First-principles data

Crystal & Case & Method & Remark & Result \\
\hline
amorphous In-Ga-Zn oxide (In:Ga:Zn = 1:1:2) & Zn atom (bonded to 4 O; 3.48 Å from the defect) at an O vacancy holding one H (charge -1; as H on metal; the missing O was bonded to 1 Ga and 2 Zn; nearest metals Zn at 1.6 Å, Ga at 1.7 Å, Zn at 2.1 Å, Zn at 3.2 Å and Ga at 3.3 Å) & LAK on r2SCAN geometries & such values missed their lab check; a learned potential made the glass; it may ionize in a larger cell; metals trap two of the electrons, and in HSE06 such forms are almost never as stable as charge +1 & ⁶⁷Zn quadrupole coupling constant (C_Q) 14.1 MHz \\
(001)-oriented monoclinic HfO2 between (001)-oriented Ti3AlC electrodes & O atom (bonded to 1 Al at 1.90 Å and 2 Hf at 2.00 to 2.12 Å; 2.7 Å from the defect's centre; 1.9 Å into the monoclinic HfO2(001) from the electrode's outer plane) at a Ti vacancy (in the electrode's outer plane) in a stack & LAK ΔSCF on r2SCAN geometries & atoms' shifts narrowly missed their lab check; one small model of the interface; atoms move off their sites; the stack's own moments are left out; the oxide's binding energies are probably too high & O 1s BE (vs. EF, calibrated to one measured line) 531.24 eV \\
Si(111) slab with every first-layer Si singly terminated by F & C atom (bonded to H, N and C; one of 2 alike) of intact adsorbed pyridine, surface coverage 0.87 nm⁻² & PBEsol ΔSCF on r2SCAN+rVV10 geometries & not checked against measurements; an idealized termination; less sure, as electrons probably drifted into a level that the hole pulls down & C 1s core-level shift relative to C bound to H, N and C in pyridine vapour 1.00 eV \\
hexagonal germanium oxide & complex of Al at the Ge position and Y at the Ge position (AlGe–YGe), charge -1, spin 1/2, about C1 symmetry, nucleus: O with 1 Ge at 1.71 Å and 1 Al at 1.72 Å, 2.62 Å from the atom with the most spin & r2SCAN on HSE06 geometries & in a test radical the isotropic part was over 25% off the all-electron value & a_iso(¹⁷O) -13.3 MHz; anisotropic part b of the ¹⁷O hyperfine interaction (A∥ = a_iso + 2b) -15.2 MHz \\
aqueous cleavage of the Ti-N bond of Ti(OOH)(OH)2-NHTi(OH)3 (a cluster model of titanium nitride in peroxide) by HO2⁻ (keeping its O-O bond) & pathway with the entering group first bound to the metal, at 1 M etchant with 3 more explicit waters & r2SCAN-D4/SMD//B3LYP-D4 & this method missed its lab check; the change with temperature is unreliable; the metal has fewer neighbors than in many solids, so may react far more easily than its film; the metal may hold too few waters; ωB97M-V's barriers on metals are below measured ones; forms with a further bridge, which can be much lower, were left out & log₁₀(k_TST/s⁻¹) per bond (80 °C, [etchant] = 1 M) 7.4 \\
gaseous GeCl2(SMe2) & name: dichloro(dimethyl sulfide)germanium & G0W0@ωB97X-D3(BJ)//ωB97X-D3(BJ) & - & electron binding energy of occupied level 1, numbered downward from the highest with degenerate levels taken together 9.1 eV; electron binding energy of occupied level 2, numbered downward from the highest with degenerate levels taken together 10.6 eV; electron binding energy of occupied level 3, numbered downward from the highest with degenerate levels taken together 11.0 eV; electron binding energy of occupied level 4, numbered downward from the highest with degenerate levels taken together 11.5 eV; electron binding energy of occupied level 5, numbered downward from the highest with degenerate levels taken together 11.7 eV; electron binding energy of occupied level 6, numbered downward from the highest with degenerate levels taken together 12.4 eV \\
Si diffusion along the Σ5 (001) twist grain boundary in bcc W & - & r2SCAN & this method missed its lab check & segregation energy referenced to the solute's lowest-energy site in bulk W (negative values favor segregation) -1.63 eV \\
TiO2 in the rutile structure with Sc on 2 of the Ti sites and 1 O site left vacant in 8 formula units & most stable candidate in the search, (101) layer of P1 symmetry locked in plane to the RuO2 lattice, rutile prototype axes & LDA & not checked against measurements; the film keeps a shear from its dopants' order; undoped rutile TiO2 comes out much too soft; includes local shifts around the defects & point-charge polarization with formal ionic charges 6.1 μC cm⁻² \\